{"formula": "Hf₂TiInC", "sg": "P2/m, no. 10", "case": "Pb_In defect, 1 in every 6 substituted", "xc": "PBEsol", "remark": "doubtful: it relaxed to a cell whose proportions differ from the given one's by over 8%", "density of states within about 0.4 eV of the Fermi level [states/eV per atom]": 0.634}
{"formula": "SrPtPd₂As", "sg": "C2/m, no. 12", "xc": "HSE06", "density of states within about 0.4 eV of the Fermi level [states/eV per atom]": 0.366}
{"formula": "Co₂Pd₃Si₁₀", "sg": "Immm, no. 71", "xc": "WC", "density of states within about 0.4 eV of the Fermi level [states/eV per atom]": 0.218}
{"formula": "RhPtNi2Ge2", "sg": "P4mm", "xc": "LDA", "density of states within about 0.4 eV of the Fermi level [states/eV per atom]": 0.498}
{"formula": "φ-AgIn₂", "xc": "HSE12s", "density of states within about 0.4 eV of the Fermi level [states/eV per atom]": 0.357}
{"formula": "NiHg₄", "sg": "Im3̄m, no. 229", "case": "neutral V_Ni defect, 25-atom supercell", "xc": "LDA", "density of states within about 0.4 eV of the Fermi level [states/eV per atom]": 0.382}
{"formula": "In₅Se₈", "sg": "I4̄m2, no. 119", "case": "Pb_In defect (6-fold site), 1 in every 10 substituted", "xc": "r²SCAN", "remark": "doubtful: the average over energy may be far from the value at the Fermi level itself, and can even change the other way", "density of states within about 0.4 eV of the Fermi level [states/eV per atom]": 0.626}
{"formula": "CrRh3Pt2", "sg": "Cm", "xc": "PBEsol", "density of states within about 0.4 eV of the Fermi level [states/eV per atom]": 1.308}
{"formula": "La2ScRh4P3", "sg": "P-4m2", "case": "neutral Sc-on-Rh antisite (site 1 of 3), 30-atom cell", "xc": "r²SCAN", "density of states within about 0.4 eV of the Fermi level [states/eV per atom]": 0.510}
{"formula": "Mg₂Ir₃Zn₃", "sg": "Amm2, no. 38", "case": "Co_Ir defect (site 2 of 2), 1 in every 9 substituted", "xc": "BLYP", "density of states within about 0.4 eV of the Fermi level [states/eV per atom]": 0.551, "spin polarisation near the Fermi level [%]": -18.75, "net spin moment of the cell [μB]": 1.15, "largest spin moment on one atom [μB]": 1.190}
{"formula": "Ru₄GeSi₃", "sg": "P4/mmm, no. 123", "case": "As_Ge defect, 1 in every 4 substituted", "xc": "r²SCAN+SOC", "density of states within about 0.4 eV of the Fermi level [states/eV per atom]": 0.192}
{"formula": "Fe13Ge3", "sg": "Pm-3m", "xc": "WC", "density of states within about 0.4 eV of the Fermi level [states/eV per atom]": 0.985, "spin polarisation near the Fermi level [%]": 4.66, "largest spin moment on one atom [μB]": 2.366}
{"formula": "La3Al2O7", "sg": "I4/mmm", "case": "In substituting for Al, 1 in 8", "xc": "r²SCAN+rVV10", "density of states within about 0.4 eV of the Fermi level [states/eV per atom]": 0.144}
{"formula": "SrRh₄Ga₆", "sg": "P6̄m2, no. 187", "case": "neutral V_Ga defect (4-fold site), 33-atom supercell", "xc": "r²SCAN", "density of states within about 0.4 eV of the Fermi level [states/eV per atom]": 0.433}
{"formula": "Zr5Co2Ga", "sg": "I4/mcm", "case": "Pb substituting for Ga, 1 in 4", "xc": "r²SCAN+SOC", "density of states within about 0.4 eV of the Fermi level [states/eV per atom]": 1.036}
{"formula": "SrAu₄ZnIn", "sg": "I4̄m2, no. 119", "case": "neutral Oᵢ defect, 28-atom supercell", "xc": "r²SCAN+D4", "density of states within about 0.4 eV of the Fermi level [states/eV per atom]": 0.281}